MnNiIrAl in F$\bar{4}$3m, #216; r2SCAN; shortest Mn–Ir bond length 2.57 angstrom; shortest Mn–Ni bond length 2.57 angstrom; shortest Ni–Al bond length 2.57 angstrom
Ba6CeO8 in Fm-3m; r2SCAN; shortest Ce–O bond length 2.28 angstrom; shortest Ba–O bond length 2.73 angstrom
Tl$_2$CrBr$_4$ in I4/mmm, #139; r2SCAN+U+rVV10; shortest Cr–Br bond length 2.59 angstrom; shortest Tl–Br bond length 3.24 angstrom
C$_{16}$H$_{16}$N$_2$ in Cc, #9; r2SCAN+rVV10; shortest C–H bond length 1.08 angstrom; shortest C–N bond length 1.29 angstrom; shortest C–C bond length 1.38 angstrom
SrNiCuSi in P-6m2; r2SCAN; shortest Ni–Si bond length 2.35 angstrom; shortest Cu–Si bond length 2.39 angstrom; shortest Sr–Ni bond length 2.95 angstrom; shortest Sr–Cu bond length 3.04 angstrom
La$_2$Co$_2$P$_2$N in C2/m, #12; r2SCAN; shortest Co–N bond length 1.90 angstrom; shortest Co–P bond length 2.23 angstrom; shortest La–N bond length 2.58 angstrom
Bi$_{25}$FeO$_{39}$ in P1, #1; r2SCAN+U; shortest Fe–O bond length 1.88 angstrom; shortest Bi–O bond length 2.06 angstrom
Ti$_4$Ta$_2$C$_3$S$_3$ in C2/c, #15; r2SCAN; shortest Ti–C bond length 2.14 angstrom; shortest Ta–C bond length 2.15 angstrom; shortest Ti–S bond length 2.52 angstrom
BiCoS$_2$ in R$\bar{3}$m, #166; r2SCAN; shortest Co–S bond length 2.27 angstrom; shortest Bi–S bond length 2.83 angstrom
BaFeCr$_2$O$_8$ in C2/m, #12; r2SCAN+U; shortest Cr–O bond length 1.61 angstrom; shortest Fe–O bond length 2.02 angstrom; shortest Ba–O bond length 2.72 angstrom
Y$_2$AlSi$_2$ in P4/mbm, #127; r2SCAN; shortest Si–Si bond length 2.39 angstrom; shortest Al–Si bond length 2.72 angstrom; shortest Y–Si bond length 2.89 angstrom
Rb3Tl2InCl6 in C2/m; r2SCAN+rVV10; shortest In–Cl bond length 3.20 angstrom; shortest Tl–Cl bond length 3.21 angstrom; shortest Rb–Cl bond length 3.24 angstrom